1. Mg2 S3 Te1 Zn2 [P3m1, trigonal], neutral F in an interstitial position, 32-atom cell: DFT (LDA) (remark: doubtful: the moment doesn't fit the electron count, so bands are partly filled on this k-mesh) total magnetic moment per cell 0.561 Bohr magnetons, highest spin moment of any atom 0.103 Bohr magnetons
2. Au1 Ba8 In2 [C2/m, monoclinic], (110)-oriented surface, 11.2 Å film: HSE12s DOS within ~0.2 eV of EF 1.040 states/eV per atom
3. In4 Pt2 Rh1 [C2/m, monoclinic]: vdW-DF2 DOS within ~0.4 eV of EF 0.482 states/eV per atom
4. LuWO4 [P2/c], (010) surface, 5.5 Å film: PET-OMat-S (machine-learned potential) γ_surf 0.65 J/m2
5. HfMo2Ga2, (100) film, about 10 Å thick (on the ordered crystal's own axes), with Sn for the outermost Ga: BEEF-vdW DOS within ~0.2 eV of EF 0.759 states/eV per atom
6. Cd1 Mg1 Se4 Zn2 [Cm, monoclinic], (010)-oriented surface, 10.3 Å film: DFT-r2SCAN γ_surf 0.42 J/m2
7. Ag2 As1 Na1 O4 [I-42m, tetragonal]: DFT-PBEsol ΔEf -0.96 eV atom⁻¹
8. In1 Si1 Te3 [C2/m, monoclinic], sheet, 2 layers: HISS calculated band gap 1.49 eV